{"formula": "monoclinic lanthanum vanadium trioxide", "xc": "r²SCAN+U", "mean atoms-in-molecules (AIM) charge on La [e]": 2.13, "mean atoms-in-molecules (AIM) charge on V [e]": 1.93, "mean atoms-in-molecules (AIM) charge on O [e]": -1.35}